Sc4Zr2Cu8Be12Zn3 in C2/m, (011) surface | r²SCAN | surface energy: 2.01 J/m2
Ti8Ge15WO48 in P1, (110) surface | r²SCAN | surface energy: 0.68 J/m2
triclinic Sn₃Ga₁₆Zn₅SbAs₂₃ in P1, (101̄) facet | r²SCAN | surface energy: 0.83 J/m2
rhombohedral ThLaB₄C₂ in R3̄m, (101̄7) facet | GGA-PBEsol | surface energy: 1.68 J/m2
monoclinic Sn₆Cu₃Ir₈Zr₇Sc₃Li₄Sb₄ in Cm, (100) facet | r²SCAN (remark: may be polar) | surface energy: 1.50 J/m2
orthorhombic Pd₃₅Hf₇Te₁₂ in Cmmm, (010) facet | r²SCAN | surface energy: 0.10 J/m2
monoclinic Ba₂₄LiSb₆I₂₉ in Cm, (100) facet | r²SCAN | surface energy: 0.10 J/m2
orthorhombic TaCs₃Te₄ in Pnma, (101) facet | r2SCAN+rVV10 | surface energy: 0.26 J/m2
orthorhombic Ni₄Tb₃P₄ in Immm, (001) facet, non-spin-polarized | r²SCAN | surface energy: 1.48 J/m2
triclinic Al₅GaZn₄S₁₂ in P1, (101̄) facet | r²SCAN | surface energy: 0.61 J/m2
cubic Laves phase Be₂Ta, (100) facet | r²SCAN | surface energy: 2.82 J/m2
orthorhombic ZnHf in Cmcm, (150) facet | GGA-PBEsol | surface energy: 1.96 J/m2
trigonal Ti₆AlO₃ in P3̄m1, (011̄1) facet | r²SCAN | surface energy: 1.81 J/m2
orthorhombic Zr₂PdZn₁₁Ba₁₂S₂₈ in Fmm2, (110) facet | r²SCAN | surface energy: 0.72 J/m2
Fe2NiPt2Al in P2/m, (111) surface | r²SCAN | surface energy: 1.75 J/m2
antiperovskite Sr₃GeO in Pnma, (121) facet | r2SCAN+rVV10 | surface energy: 0.80 J/m2